First-principles data

hybrid DFT (HSE06) run on tetragonal magnesium scandium selenide (MgSc2Se4) [I-4] finished: bulk elastic modulus = 24 GPa
MACE-MPA-0 (machine-learned potential) run on trigonal Ta3NaRb2O9 [P-3m1] finished: bulk elastic modulus = 179 GPa